DFT results

Y2PtS [Cmcm], (021) surface, ending in Y over Pt by DFT-r2SCAN -> work function 3.69 eV
Ba2Ni5Ge4 [C2/m], (20-1) surface, ending in Ni over Ba by DFT-r2SCAN -> work function 3.18 eV
tau-Nb2Co21B6, (110) surface plane, Nb2Co7B2 termination above Co by DFT-r2SCAN -> work function 4.62 eV
Eu3Ag2 [P4/mbm], (100) surface, ending in half a plane of Eu over Ag by DFT-r2SCAN -> work function 2.70 eV